{"formula": "MgIn2Al", "sg": "P4mm", "xc": "r2SCAN", "formation energy [eV/atom]": 0.04}
{"formula": "K2ThGeTe4", "sg": "P2/m", "xc": "r²SCAN+rVV10", "formation energy [eV/atom]": -1.07}
{"formula": "Ta3Nb3Sn2", "sg": "Pmm2", "xc": "r2SCAN", "formation energy [eV/atom]": -0.16}
{"formula": "C6H14F2MoN2O4", "sg": "C2/c", "xc": "r²SCAN+rVV10", "formation energy [eV/atom]": -0.70}